ωB97X-D3(BJ) run on exchange reaction TaHCl₄(g) + SiH₄(g) → TaH₂Cl₃(g) + SiH₃Cl(g) finished: bond length r(Ta–Cl) (reactant 1, reacting bond) = 2.27 Å, Ta-Cl Mayer BO (reacting bond, reactant 1) = 1.20, atomic charge of Ta in the first reactant from Hirshfeld population analysis = 0.58 e, length of the reacting Si–H bond in the second reactant = 1.48 Å, Mayer's bond order for the reacting silicon-hydrogen bond in the second-listed reactant = 0.96, q_Hirshfeld(Si) in reactant 2 = 0.29 e